Simulation summary

| Compound | Space group | Functional | Result |
|---|---|---|---|
| Sc<sub>4</sub>P<sub>3</sub>Te | P6<sub>3</sub>/mmc | optB86b-vdW | average DOS within approximately ±0.4 eV of the Fermi level 0.277 states/eV per atom |
| Co<sub>5</sub>NiCu<sub>10</sub> | Amm2 | PET-OMat-S (machine-learned potential) | transverse elastic wave velocity in the polycrystal 2.568 km s⁻¹; Debye temperature from elastic constants 380.4 K |